Task: estimate the PET-OMat-S (machine-learned potential) result for Cl$_{C}$ in TiWC$_2$ in R$\bar{3}$m, no. 166 (1 in 26).
Answer: substitution energy E$_{sub}$ 0.90 eV

Q: What does PBE give for Pt$_2$Si$_3$ in P6$_3$/mmc, no. 194?
A: The electronic density of states near the Fermi level (within about 0.4 eV) is 0.294 states/eV per atom.

Task: estimate the PBE result for MgZnAl4O8 in I-4m2.
Answer: calculated largest gap near E$_F$ 4.581 eV and calculated occupied-unoccupied gap 4.581 eV

Q: What does PBE give for the (11$\bar{2}$0) face of TiTaC$_2$ in R$\bar{3}$m, no. 166 (9.4 Å film)?
A: The surface energy per unit area is 3.54 J/m2.

Task: estimate the PBE result for the (001) face of clinoenstatite-type MgGeO$_3$ (5.1 Å film).
Answer: mean nearest-neighbor separation 1.801 Å, vertical distance between the film's topmost and bottommost nuclei 4.415 Å and minimum distance between any two atoms 1.695 Å

Q: What does rev-vdW-DF2 give for a 2D form of CuSnO$_2$ in P4mm, no. 99 (2 layers)?
A: The electronic density of states near the Fermi level (within about 0.2 eV) is 0.272 states/eV per atom.

Q: What does PBE give for CoPtAl2 in P4/mmm?
A: The lattice constant a is 2.999 Å, the unit-cell edge length c is 5.885 Å, the density is 9.663 g/cm³, the mean nearest-neighbor separation is 2.547 Å and the minimum distance between any two atoms is 2.511 Å.

Q: What does B3LYP give for As$_{Se}$ (site 1 of 3) in Zn$_6$S$_2$Se$_3$Te in P3m1, no. 156 (1 in 9)?
A: The calculated occupied-unoccupied gap is 0.000 eV.

Q: What does RPBE give for the (11$\bar{2}$0) face of wurtzite BP (7.9 Å film)?
A: The ionization potential is 5.65 eV.

Q: What does r2SCAN give for Cl$_{O}$ (site 3 of 3) in a sheet of SbAsO$_4$ (1 in 16)?
A: The calculated largest gap near E$_F$ is 1.536 eV and the calculated occupied-unoccupied gap is 1.094 eV.

Q: What does r2SCAN+D3(BJ) give for Br$_{Te}$ (next to 3 Hf) in Hf$_2$TiSe$_4$Te$_2$ in P3m1, no. 156 (25% Br) (remark: doubtful)?
A: The electronic density of states near the Fermi level (within about 0.4 eV) is 0.264 states/eV per atom.

Q: What does PBE0@PBE give for Ga$_2$AlAs$_3$ in Imm2, no. 44?
A: The calculated min. direct gap is 1.981 eV.

Task: estimate the PBE result for Sn$_{Al}$ (11-fold site) in Pt$_2$Al$_3$ in P$\bar{3}$m1, no. 164 (under -0.8% of biaxial strain in the (0001) plane, 1 in 27) (remark: doubtful: it includes the strain energy of another functional's geometry).
Answer: substitution energy E$_{sub}$ 1.51 eV

Task: estimate the PET-OMat-S+D3(BJ) (machine-learned potential) result for 2H-SnS$_2$.
Answer: volume 22.6 Å³ per atom

Task: estimate the MACE-MPA-0 (machine-learned potential) result for the (110) surface of Lu2Si2O7 in C2/m (5.3 Å film).
Answer: surface energy per unit area 1.16 J/m2

Q: What does PBEsol+D3(BJ) give for F$_{i}^{×}$ in stishovite (SiO$_2$) in P4$_2$/mnm, no. 136 (24-atom cell)?
A: The M$_{tot}$ per cell is 1 μB and the highest spin magnetic moment among all atomic sites is 0.379 μB.

Q: What does PBE give for WMoGe2Si2 in Cmmm?
A: The lattice constant a is 4.650 Å, the b-axis lattice constant is 8.077 Å, the unit-cell edge length c is 4.638 Å, the density is 9.175 g/cm³, the mean nearest-neighbor separation is 2.644 Å and the minimum distance between any two atoms is 2.598 Å.

Task: estimate the rVV10 result for Nb$_{W}$ in tungstenite (WS$_2$) in P6$_3$/mmc, no. 194 (1 in 8).
Answer: lattice constant a 3.241 Å, unit-cell edge length c 12.34 Å, mean distance between the dopant and its 6 nearest neighbours 2.470 Å and relative variation of the volume per atom 0.522 %

Task: estimate the rSCAN result for V$_{Si}^{×}$ (site 1 of 4) in Si$_6$C$_5$Ge in R3, no. 146 (24-atom cell) (remark: doubtful: the moment doesn't fit the electron count, so bands are partly filled on this k-mesh).
Answer: calculated largest gap near E$_F$ 0.254 eV and calculated occupied-unoccupied gap 0.000 eV

Q: What does PBE give for a (110) surface slab of ordered Ta$_{0.5}$Nb$_{0.5}$Tc (about 9 Å thick, with Zr for the outermost Ta)?
A: The calculated bandgap is 0.00 eV.

Task: estimate the HSE06 result for monoclinic CsH$_2$PO$_4$ in P2$_1$/m, no. 11.
Answer: calculated bandgap 6.78 eV

Q: What does PBE0 give for Ti$_{i}^{×}$ in TiSiO$_4$ in F$\bar{4}$3m, no. 216 (24-atom cell)?
A: The calculated largest gap near E$_F$ is 3.267 eV, the calculated occupied-unoccupied gap is 1.098 eV, the M$_{tot}$ per cell is 2 μB and the highest spin magnetic moment among all atomic sites is 1.699 μB.

Q: What does RPBE give for the (100) surface of TiGeO4 in Cmmm (9.6 Å film) (remark: doubtful: it includes the strain energy of another functional's geometry)?
A: The surface energy per unit area is 0.42 J/m2.

Q: What does PBE give for the (100) face of Cd$_2$HgTe$_3$ in I$\bar{4}$m2, no. 119 (9.4 Å film)?
A: The surface energy per unit area is 0.16 J/m2.

Q: What does PBEsol give for V$_{Ba}^{×}$ in Ba$_3$Ac in P6$_3$/mmc, no. 194 (24-atom cell, Ba-rich)?
A: The ΔE$_f$ is 1.27 eV.

Task: estimate the LDA result for the (10$\bar{1}$0) face of ordered In$_{0.5}$Al$_{0.5}$As in P$\bar{3}$m1, no. 164 (13.3 Å film).
Answer: electronic density of states near the Fermi level (within about 0.2 eV) 0.433 states/eV per atom

Q: What does LDA give for a 2D form of VGe$_2$As in R3m, no. 160 (2 layers)?
A: The cleaving energy is 0.80 J/m2.

Q: What does PBEsol give for a neutral Ga-on-P antisite (site 2 of 5) in In4GaP5 in Cm (30-atom cell)?
A: The mean outward NN displacement Δr around the defect is 0.050 Å and the maximum host-atom displacement is 0.126 Å.

Q: What does PBE give for the (010) face of TiSi in Cmmm, no. 65 (8.3 Å film)?
A: The workfunction is 3.59 eV.

Q: What does HSE06 give for the (11-20) surface of InGaP2 in P3m1 (6.0 Å film)?
A: The calculated bandgap is 1.79 eV.
When InGaP2 (phase not stated) is measured, the band gap is 1.83 eV (p-type layer in tandem cell).

Q: What does PET-OMat-S (machine-learned potential) give for In$_2$Ga$_2$P$_3$As in Pm, no. 6?
A: The volume is 24.3 Å³ per atom.

Task: estimate the r2SCAN result for CaCu$_5$ in P6/mmm, no. 191.
Answer: volume 14.8 Å³ per atom